Simulation summary

Calculations on a neutral Ca-on-Zn antisite defect in Ca-Zn-Al compound Ca$_{6}$ZnAl in C2/m, No. 12 (32-atom cell) with HSE06 yield a density of electronic states g(E) within roughly 0.4 eV on either side of the Fermi level of 0.646 states/eV per atom.
With HSE12s, we obtain for Zr$_{2}$Hf$_{4}$C$_{3}$O$_{2}$ in C2, No. 5 a density of electronic states g(E) within roughly 0.4 eV on either side of the Fermi level of 0.237 states/eV per atom and a Zr$_{6}$C$_{3}$O$_{2}$–Hf$_{6}$C$_{3}$O$_{2}$ mixing energy (C2/m endmembers as reference) of -3.401 meV/atom.
With r2SCAN+D3(BJ), we obtain for a neutral Ag-site vacancy (site 2 of 2) in Sc-Ag-In compound Sc$_{5}$Ag$_{4}$In in P4/mmm, No. 123 (40-atom cell) a density of electronic states g(E) within roughly 0.4 eV on either side of the Fermi level of 0.854 states/eV per atom.
Calculations on AlB2-type zirconium diboride with HSE06 yield a density of electronic states g(E) within roughly 0.4 eV on either side of the Fermi level of 0.091 states/eV per atom.
Calculations on ZrWMo$_{2}$S$_{8}$ (zirconium tungsten molybdenum sulfide) in P$\bar{6}$m2, No. 187 with LDA (VWN) (remark: doubtful: the cell's symmetry or starting geometry may have kept it from a lower structure) yield a density of electronic states g(E) within roughly 0.4 eV on either side of the Fermi level of 0.137 states/eV per atom.
Calculations on WNb$_{2}$Si$_{3}$Ge$_{3}$ in C2, No. 5 with mBEEF yield a density of electronic states g(E) within roughly 0.4 eV on either side of the Fermi level of 0.321 states/eV per atom and a Nb$_{2}$WSi$_{6}$–Nb$_{2}$WGe$_{6}$ mixing energy (C222 endmembers as reference) of 29.74 meV/atom.
Calculations on a Pt-on-Ti substitution (3-fold site) in Ti$_{8}$C$_{5}$ (titanium carbide) in R$\bar{3}$m, No. 166 (1 in 16) with r2SCAN yield a density of electronic states g(E) within roughly 0.4 eV on either side of the Fermi level of 0.521 states/eV per atom.
Calculations on Si substituting for C in V3C in Cmcm (1 in 6) with r2SCAN+rVV10 yield a density of electronic states g(E) within roughly 0.4 eV on either side of the Fermi level of 0.565 states/eV per atom.
With LAK, we obtain for Hf$_{3}$Ir$_{5}$B$_{2}$ (hafnium iridium boride) in P4/mbm, No. 127 a density of electronic states g(E) within roughly 0.4 eV on either side of the Fermi level of 0.242 states/eV per atom.
With PBEsol, we obtain for an As-on-Sb substitution in Zr$_{6}$PtSb$_{2}$ (zirconium platinum antimonide) in P31m, No. 157 (1 in 12) a density of electronic states g(E) within roughly 0.4 eV on either side of the Fermi level of 0.729 states/eV per atom.
Calculations on Sc3SeTeS in C2/c with r2SCAN yield a density of electronic states g(E) within roughly 0.4 eV on either side of the Fermi level of 0.549 states/eV per atom and a Sc$_{3}$SeS$_{2}$–Sc$_{3}$SeTe$_{2}$ mixing energy (Immm endmembers as reference) of 28.48 meV/atom.
With PBEsol, we obtain for a Mg-on-In substitution (site 3 of 5) in Ga$_{2}$In$_{5}$As$_{2}$Sb$_{5}$ in Cm, No. 8 (1 in 15) a density of electronic states g(E) within roughly 0.4 eV on either side of the Fermi level of 0.136 states/eV per atom.
With rVV10, we obtain for TaNb2ReS8 in Imm2 a density of electronic states g(E) within roughly 0.4 eV on either side of the Fermi level of 0.406 states/eV per atom.
With r2SCAN, we obtain for P substituting for Se (next to 3 Pd) in a sheet of PdSnSe3 (1 in 12) (remark: doubtful: the average over energy may be far from the value at the Fermi level itself, and can even change the other way) a density of electronic states g(E) within roughly 0.4 eV on either side of the Fermi level of 0.334 states/eV per atom.
With HSEsol, we obtain for the La-Y-Os compound LaYOs$_{4}$ in F$\bar{4}$3m, No. 216 a density of electronic states g(E) within roughly 0.4 eV on either side of the Fermi level of 0.796 states/eV per atom.
With HSE06+D3(BJ), we obtain for HfPt3Se5Te3 in P3m1 a density of electronic states g(E) within roughly 0.4 eV on either side of the Fermi level of 0.208 states/eV per atom.